Compound & Symmetry & Case & Theory & Remark & Result \\
\hline
IrRu$_3$ & Pmm2, no. 25 & (010) in-plane biaxial strain of +1.5% & r2SCAN meta-GGA & - & maximum first-shell bond length around iridium 2.760 Å; lattice strain Δd/d$_0$ of the (010) planes -0.807 % \\
Be4CuAl & F-43m & -4.5% biaxial strain in the (110) plane & CHGNet 0.3.0 (machine-learned potential) & - & volume 9.2 Å³/atom \\
ordered Sn$_{0.2}$Si$_{0.8}$C & P3m1, no. 156 & - & r2SCAN meta-GGA & - & electron effective mass m* 0.33 m0 \\
WReS$_2$Se$_2$ & P$\bar{6}$m2, no. 187 & - & r2SCAN meta-GGA & - & net magnetic moment μ 0.11 Bohr magnetons per atom \\
SrGeMoO6 & P312 & - & GGA-PBE & - & electron effective mass m* 0.81 m0 \\
Cu3Au-type Ni$_3$Pt & - & - & DFT-LDA & doubtful & average Fermi velocity 2.156 10⁵ m/s \\
GeSc$_4$Te$_7$ & P$\bar{3}$m1, no. 164 & - & rev-vdW-DF2 & - & computed direct band gap 1.010 eV \\
ThRu2Ge2 & I4/mmm & +1.6% uniaxial strain along [110], other dimensions held & GGA-PBEsol & - & average DOS within approximately ±0.2 eV of the Fermi level 0.484 states/eV per atom; strain energy 4.217 meV atom⁻¹; σ (uniaxial, tension positive) 4.675 GPa \\